Simulation summary

CsAgCl₃ in #139, potassium incorporated on the cesium sublattice (KCs), 1 in 6 by r²SCAN (remark: doubtful: the cell, or its vacuum, may be too small for this result) => ⟨d_NN⟩ (dopant site, 12-fold coordination) 3.606 angstrom
Ag₃Zn₄Al₂ in #12, copper incorporated on the silver sublattice (CuAg) (next to 2 Ag, 4 Al and 6 Zn), 1 in 12 by r²SCAN => ⟨d_NN⟩ (dopant site, 12-fold coordination) 2.734 angstrom, relative change in volume per atom -1.215 %
L12-ordered Fe₃Pt, lithium incorporated on the iron sublattice (LiFe), 1 in 24 by r²SCAN => ⟨d_NN⟩ (dopant site, 12-fold coordination) 2.634 angstrom, relative change in volume per atom -0.079 %
PtZn₇ in #225, palladium incorporated on the platinum sublattice (PdPt), 25% Pd by r²SCAN (remark: doubtful: the k-mesh, or the interpolation on it, may be too coarse) => ⟨d_NN⟩ (dopant site, 12-fold coordination) 2.705 angstrom
NbRh in Pmma, Ti substituting for Nb (site 2 of 2), 1 in 12 by r²SCAN => ⟨d_NN⟩ (dopant site, 12-fold coordination) 2.808 angstrom, relative change in volume per atom -0.063 %
Fe₅Co in #164, zinc incorporated on the cobalt sublattice (ZnCo), 25% Zn by r²SCAN (remark: doubtful: the cells may be in different spin or electronic states, so their differences needn't come from the stated change) => ⟨d_NN⟩ (dopant site, 12-fold coordination) 2.588 angstrom
Mg₂Ga in #194, calcium incorporated on the magnesium sublattice (CaMg), 1 in 36 by r²SCAN => ⟨d_NN⟩ (dopant site, 12-fold coordination) 3.278 angstrom, relative change in volume per atom 1.696 %
Ag₃In in #139, gallium incorporated on the indium sublattice (GaIn), 12.5% Ga by r²SCAN => ⟨d_NN⟩ (dopant site, 12-fold coordination) 2.912 angstrom, relative change in volume per atom -0.809 %